Simulation summary

According to DFT-r2SCAN, rhombohedral Ag₂BiNbO₆ in R3, No. 146 has a mass density of 7.22 g/cc, an energy relative to the most stable decomposition products of 118 meV atom⁻¹ and a cohesive energy Ec of 4.48 eV atom⁻¹.

At the DFT-r2SCAN level, Rb3CuF6 in P21/c shows a maximum local magnetic moment of 1.22 μ_B, a net magnetization of 0.00 T and a ferromagnetic stabilization energy relative to the lowest competing magnetic order of -1 meV per magnetic atom.

According to r2SCAN+U, triclinic SrCa₁₅YCu₃₁O₆₄ in P1, No. 1 has a mass density of 5.04 g/cc.

According to DFT-r2SCAN, InV3O8 in P21/m has a V/N of 13.6 Å³ per atom.